{"compound": "orthorhombic Na2LiAg2F5", "space_group": "Imm2, #44", "system": "at 12 GPa", "method": "DFT (PBEsol)", "calculated lowest direct bandgap [eV]": 1.339}
{"compound": "tetragonal SrNi2As2", "space_group": "I4/mmm, #139", "method": "DFT (PBE)", "DOS within ~0.2 eV of EF [states/eV per atom]": 0.615}